DFT results

HSE run on CsKOsO4 in I-4 finished: electron band mass = 3.42 m_0
r²SCAN run on SnSc₃O₂ in P6₃/mmc, hexagonal, at the lattice parameters of Sc₃SnN₂ finished: mean density of states in a window of roughly ±0.4 eV centred on EF = 0.477 states/eV per atom, shear modulus (VRH average) = 74.91 GPa, E_Hill = 185.7 GPa, C11 = 214.6 GPa, C12 = 59.38 GPa, C13 = 78.90 GPa
GGA-PBEsol run on Ga₂Co₄Fe₃ in P3̄m1, trigonal finished: mean density of states in a window of roughly ±0.2 eV centred on EF = 0.487 states/eV per atom, spin polarization near the Fermi level = -23.62 %, maximum site-projected spin moment = 2.738 μ_B
vdW-DF-C09 run on SnAu₄GeSb₂ in Imma, orthorhombic, Imma configuration, 62% heteroatomic pairs (remark: doubtful: it includes the strain energy of another functional's geometry) finished: heat of formation = 0.09 eV/atom
WC run on Y3InN2 in P63/mmc, at 4 GPa finished: calculated band gap = 0.00 eV
rev-vdW-DF2 run on Fe₅USi₃ in P4/mmm, tetragonal (remark: doubtful: it includes the strain energy of another functional's geometry) finished: heat of formation = -0.45 eV/atom
MACE-MPA-0 (machine-learned potential) run on IrTiHf₂O₈ in C2/m, monoclinic finished: bulk modulus = 216 GPa
SG4 run on RuKO₃ in Pm3̄m, cubic finished: mean density of states in a window of roughly ±0.2 eV centred on EF = 0.754 states/eV per atom, shear modulus (VRH average) = 102.5 GPa, E_Hill = 259.4 GPa, C11 = 330.0 GPa, C12 = 111.1 GPa, C44 = 98.13 GPa